{"compound": "PbCd3Se4", "space_group": "Pm", "system": "As substituting for Se (site 1 of 4), 6.25% As", "method": "DFT-r2SCAN", "lattice constant a [Å]": 7.377, "lattice constant b [Å]": 4.359, "lattice constant c [Å]": 7.704, "mean distance from the doped site to its 4 nearest neighbours [Å]": 2.683, "change in volume per atom [%]": 1.287}
{"compound": "SrLaCu2As2", "space_group": "P-3m1", "system": "neutral Xe interstitial, 24-atom cell, from the pure elements", "method": "r2SCAN+SOC", "remark": "doubtful: it includes the strain energy of another functional's geometry", "formation energy [eV]": 7.07}
{"compound": "Sr₃Rh₂Cu", "space_group": "R3̄c", "system": "V_Rh×, 24-atom cell", "method": "DFT-r2SCAN", "density of states within about 0.4 eV of the Fermi level [states/eV per atom]": 0.529}
{"compound": "In₃GaAl₂As₆", "space_group": "Cm", "system": "Sn_In (site 2 of 3), 1 in 9", "method": "DFT-PBEsol", "calculated widest gap near the Fermi level [eV]": 0.260, "calculated gap between filled and empty levels [eV]": 0.000}